the ZrCd (110) surface [No. 129] (thickness t = 4.3 Å) was studied in HISS, where its work function equals 3.6 eV.

Pt on the Al site (PtAl) in β1-Cu3Al [No. 225] (1/8 substitution) was studied in hybrid DFT (HSE06) (remark: doubtful), where its substitution energy equals 0.2 eV.